First-principles data

At the rev-vdW-DF2 level, the reaction Ni(iPr-amd)2(g) + 1/2 [AlCl3]2(g) + 1/2 H2(g) → NiAl(s) + 2 CH3CH(CH3)NC(CH3)NC(CH3)CH3(g) + 3 HCl(g) (iPr-amd: N,N'-diisopropylacetamidinate) (remark: this method missed its lab check, putting depositions too far uphill) shows a reaction energy (electronic) of 3.11 eV, a free energy change of the reaction at 200 °C, 1 bar of each gas of 0.36 eV, a free energy change of the reaction at 300 °C, 1 bar of each gas of -0.14 eV and a free energy change of the reaction at 400 °C, 1 bar of each gas of -0.64 eV. According to RPBE//rev-vdW-DF2, the overall reaction TiF4(g) + Si2Cl6(g) + 5H2(g) = TiSi2(s) + 6HCl(g) + 4HF(g) (remark: this method missed its lab check, putting depositions too far uphill) has a reaction energy (electronic) of 8.13 eV, a free energy change of the reaction at 200 °C, 1 bar of each gas of 6.23 eV, a free energy change of the reaction at 300 °C, 1 bar of each gas of 5.78 eV and a free energy change of the reaction at 400 °C, 1 bar of each gas of 5.34 eV. At the rev-vdW-DF2 level, the reaction Co(EtCp)2(g) + 28 N2O(g) → Co(s) + 14 CO2(g) + 9 H2(g) + 28 N2(g) (remark: this method missed its lab check, putting depositions too far uphill) shows a reaction energy (electronic) of -62.42 eV, a free energy change of the reaction at 200 °C, 1 bar of each gas of -79.85 eV, a free energy change of the reaction at 300 °C, 1 bar of each gas of -82.89 eV and a free energy change of the reaction at 400 °C, 1 bar of each gas of -86.00 eV.